- InBN2 (R32, #155): rev-vdW-DF2 mass density 4.958 g/cm³, mean nearest-neighbor separation 1.629 Å, lattice parameter along the a axis 5.126 Å, c-axis length 20.36 Å, mean In-site bond distance (CN = 3) 2.054 Å